HfFe3Co8Ga4 (R-3m) / r2SCAN / E_f: -0.27 eV atom⁻¹
MnRh2O4 (Fd-3m) / r2SCAN+rVV10 / E_f: -1.27 eV atom⁻¹
langasite-type Ba3Ga3NbSi2O14 / r2SCAN / E_f: -2.87 eV atom⁻¹
cubic Pt7Ag (Fm-3m) / r2SCAN / E_f: -0.01 eV atom⁻¹